First-principles data

compound, system, functional, remark, reverse barrier referenced to the products adsorbed separately [eV]
fluorine-assisted abstraction NH3* + F* → NH2* + HF* on Mo(321) precovered with 10.8 F per nm², slab cell with a surface area of 1.11 nm², rev-vdW-DF2, this method missed its lab check on clean surfaces' barriers, 0.39